Computed values

r2SCAN+rVV10 run on (3-aminopropyl)triethoxysilane adsorbed on α-cristobalite SiO2(101) with 4.9 single silanols per nm², coverage 0.61 per nm², intact (remark: this method missed its lab check) finished: adsorption energy, defined as E(adsorbate/surface) − E(surface) − E(free adsorbate) = -1.61 eV